First-principles data

CsYS2 (P63/mmc, No. 194) by MACE-MPA-0 (machine-learned potential) -> volume per atom 29.4 Å³/atom